DFT results

## ScInAl2N4 (C2/m), -0.8% biaxial strain parallel to (100)
r2SCAN results
volume per atom: 10.0 Å^3/atom

## Mg7S2Se3Te2 (R3m), +1% biaxial strain parallel to (0001)
PBEsol results
volume per atom: 27.3 Å^3/atom

## MgY2SiO6 (I4/m)
HSE06 results
volume per atom: 10.1 Å^3/atom

## AlGa2P2Sb (Cm), -1% biaxial strain parallel to (100)
AM05 results
volume per atom: 22.5 Å^3/atom

## In2PdClBr3 (Amm2)
SevenNet-0 (machine-learned potential) results
volume per atom: 32.3 Å^3/atom

## pyrochlore Lu2Ti2O7 (Fd-3m), at 1.5 GPa
r2SCAN results
volume per atom: 11.3 Å^3/atom

## KTlSeS (Ima2)
r2SCAN results
volume per atom: 28.1 Å^3/atom

## BaAlAu2Zn (I-4m2)
optB86b-vdW results
volume per atom: 22.8 Å^3/atom

## γ-InSe (R3m), at 3 GPa
r2SCAN+D4 results
volume per atom: 27.3 Å^3/atom

## lithium hexahydridoplatinate(IV) (Fm-3m), +2.4% biaxial strain parallel to (001)
CHGNet 0.3.0 (machine-learned potential) results
volume per atom: 8.6 Å^3/atom

## CsNaZnS2 (C2/c)
HSE06 results
volume per atom: 26.7 Å^3/atom

## HfZrMoNi (P4mm)
r2SCAN results
volume per atom: 17.2 Å^3/atom